First-principles data

Task: estimate the B3LYP-D4/C-PCM result for the first saddle point on the reaction path for Si–O bond rupture by HF in water-solvated SiF3-OSi(OH)3 (cluster model for SiO2) (4 further explicit waters, etchant at 1 mol/L, associative path; at this point: Si-F forms and H transfer).
Answer: Si-O distance (bond to the leaving group) 1.577 Å, magnitude of the imaginary frequency 86 cm-1, Si-F distance (forming bond) 2.580 Å and angle between the forming bond and the bond to the leaving group 80 degrees

Task: estimate the r2SCAN meta-GGA result for the nitrogen–nitrogen complex (N_O–N_O) in MgO (charge +2, D2h symmetry, local vibrational mode: the highest of 2, mainly a stretch of N-N).
Answer: share of the mode's kinetic energy (on one of the defect's two N) 0.50, share of the mode's kinetic energy (on the other of the defect's two N) 0.50 and angle of the motion from a ⟨110⟩ direction (for the other of the defect's two N) 0 degrees